Calculated properties

With GGA-PBEsol, we obtain for monoclinic potassium yttrium bismuth selenide (K₂YBiSe₄) (No. 10) an ε(0) of 18.

Calculations on tetragonal copper indium gallium selenide (Cu₂InGaSe₄) (No. 82) with r2SCAN meta-GGA yield an ε(0) of 10.

Calculations on tetragonal CsNaLiTaS₄ (No. 82) (pressure: 3 GPa) with GGA-PBEsol yield an ε(0) of 8.

With GGA-PBEsol, we obtain for trigonal scandium gallium aluminum nitride (ScGaAlN₃) (No. 156) an ε(0) of 38.

With GGA-PBEsol, we obtain for orthorhombic Ge₂N₂O (No. 36) (+2% uniaxial deformation along [010]) an ε(0) of 8.

With r2SCAN meta-GGA, we obtain for tetragonal strontium calcium molybdenum oxide (SrCaMo₂O₈) (No. 82) an ε(0) of 10.

With r2SCAN+D4, we obtain for Ba2MgP2 (Cmc21) an ε(0) of 16.

Calculations on orthorhombic calcium magnesium oxide (Ca₂MgO₃) (No. 71) (pressure: 4.5 GPa) with r2SCAN+D4 yield an ε(0) of 25.

With r2SCAN meta-GGA, we obtain for CdS (P42/mnm) (-3.6% uniaxial strain along [110], other dimensions held) an ε(0) of 8. In the lab, unstrained CdS (wurtzite, P63mc) shows a static permittivity of 8.7 (298 K, clamped).

With GGA-PBEsol, we obtain for cadmium telluride (CdTe) (sheared by +1.12% between the [001] and [110] axes) (remark: doubtful) an ε(0) of 12. In experiments on unstrained CdTe (zincblende, F-43m), the static permittivity is 10.2 (300 K).

Calculations on Ca5SeS3Te (Cm) with r2SCAN meta-GGA yield an ε(0) of 12.

With GGA-PBEsol, we obtain for tetragonal Cs₂POF₅ (No. 107) an ε(0) of 6.